Simulation summary

- cesium mercury bismuth fluoride Cs2HgBiF6 (Fm-3m): PBEsol ρ_calc 5.990 g/cm3, mean nearest-neighbour distance 2.501 Å, lattice constant a 9.566 Å, average of the 12 shortest interatomic distances from the Cs site 3.385 Å
- In2AlAs3 (I-4m2), -3.6% biaxial strain in the (110) plane: PBE frequency of the lowest Γ-point optical mode (negative values denote imaginary frequencies) 44.81 cm^-1